compound & space group & functional & remark & photon energy at which the direct absorption coefficient reaches 1 μm⁻¹ [eV] & theoretical onset–gap separation (E$_{onset}$ − E$_{gap}$) [eV] & photon energy at which the direct absorption coefficient reaches 10 μm⁻¹ [eV] & direct absorption coefficient at 589 nm [per μm] & theoretical maximum power conversion efficiency of a 0.5 μm thick solar cell from direct absorption [%] \\
\hline
Ac$_2$O$_2$Te & I4/mmm & r²SCAN shifted to the HSE06 gap & - & 3.08 & 0.14 & 3.40 & 0.00 & 3.5 \\
C15H12N2O4 & P-1 & r²SCAN+rVV10 shifted to the HSE06 gap & - & 2.82 & 0.02 & 3.63 & 0.00 & 5.2 \\
Sr$_2$ZnO$_2$IBr & I4mm & r²SCAN shifted to the HSE06 gap + SOC & - & 4.29 & 1.14 & 5.13 & 0.00 & 0.0 \\
Np$_2$O(PO$_4$)$_2$ & Cmce & r²SCAN shifted to the HSE06 gap & - & 3.43 & 0.04 & 3.99 & 0.00 & 1.5 \\
KAgYBr$_5$ & C2/c & r²SCAN+rVV10 shifted to the HSE06 gap & - & 4.54 & 0.18 & 4.81 & 0.00 & 0.0 \\
M'-holmium tantalate & - & r²SCAN shifted to the HSE06 gap & 4f levels left out & 6.14 & 0.44 & 6.36 & 0.00 & 0.0 \\
Li3Pm2YS6 & C2/m & r²SCAN shifted to the HSE06 gap & 4f levels left out & 3.65 & 0.91 & 3.72 & 0.00 & 0.6 \\
Cs$_3$K$_2$TlF$_6$ & C2/m & r²SCAN shifted to the HSE06 gap & - & 5.60 & 0.29 & 5.66 & 0.00 & 0.0 \\